Simulation summary

monoclinic C₈H₆Br₂HgN₄ (P2₁/c, #14), conduction-band electrons
functional: r2SCAN + SOC
Seebeck coefficient S at T = 900 K and doping concentration 1e+18 cm⁻³: -732 μV/K
Seebeck coefficient S at T = 900 K and doping concentration 1e+19 cm⁻³: -534 μV/K
Seebeck coefficient S at T = 900 K and doping concentration 1e+20 cm⁻³: -334 μV/K
Seebeck coefficient S at T = 900 K and doping concentration 1e+21 cm⁻³: -127 μV/K

tetragonal Ag₂MnS₄Sn (I-42m, #121), T/K = 300
functional: r²SCAN
lattice thermal conductivity: 0.98 W/m-K
lattice contribution to thermal conductivity in the isotopically pure limit: 0.99 W/m-K
polycrystalline lattice thermal conductivity (100 nm grain size): 0.81 W/m-K
phonon thermal diffusivity Dph: 0.60 mm²/s
CV/V: 1.63 MJ/(m³ K)
heat-capacity-weighted anharmonic linewidth-to-frequency ratio in percent: 4.6